carbon in GaN by HSE06 configuration-coordinate curves (equal parabolas), with PBE+U band edges corrected to HSE06 -> Eb (hole capture) 0.200 eV